DFT results

a perovskite cell of 8 BaTiO3 units with 2 of its titanium atoms replaced by hafnium (one quasi-random cell, stress-free, space group Cm) was studied in DD-PBE0 on r2SCAN+rVV10 geometries (remark: not checked against measurements), where its calculated band gap equals 4.12 eV.
Ca2SnO4 [Pbca] was studied in HSE06 on r2SCAN+rVV10 geometries, where its calculated band gap equals 4.85 eV. When Ca2SnO4 (Pbam) is measured, the band gap is 5.05 eV.
Within PBEsol, anatase TiO2 with 1 Be for Ti and 2 interstitial H in 8 formula units (lowest arrangement found, stress-free, space group P1) (remark: not checked against measurements) is found to have a calculated band gap of 2.34 eV.
polar orthorhombic (Pca21) ZrO2 with Sc on 6.25% of the cation sites, compensating vacancies on 1.56% of the O sites and uncompensated vacancies on 3.12% of the O sites (stress-free, one quasi-random Zr30Sc2O61 cell) was studied in r2SCAN+rVV10 (remark: not checked against measurements), where its calculated band gap (counting any defect levels) equals 1.35 eV.
Al0.75Sc0.25N:Mg (rock salt, 6.25 cation% Mg, 2.08% of N sites vacant for charge compensation) (stress-free, one quasi-random Al33Sc12Mg3N47 cell) was studied in r²SCAN (remark: the same calculation in HSE06 missed its lab check), where its calculated band gap (counting any defect levels) equals 1.32 eV.
tetragonal HfO2:Ce (P42/nmc, Ce at 37.5% of cations) (stress-free, one quasi-random Hf20Ce12O64 cell) was studied in r2SCAN+rVV10 (remark: not checked against measurements; the tetragonal cell is distorted, and is tetragonal only on average), where its calculated band gap (counting any defect levels) equals 2.25 eV.
Within HSE06 on r2SCAN+rVV10 geometries, rock-salt-structured MgO with Mg-site Be substitution (3 in 16 f.u.) (lowest arrangement found, stress-free, space group Cm) (remark: not checked against measurements) is found to have a calculated band gap of 6.36 eV.
Within HSE06 on r2SCAN+rVV10 geometries, w-AlN:Sc with Sc at 50% of cation sites ((0001) film at -3% biaxial strain, one quasi-random Al24Sc24N48 cell) (remark: this method missed its lab check) is found to have a calculated band gap (counting any defect levels) of 4.52 eV.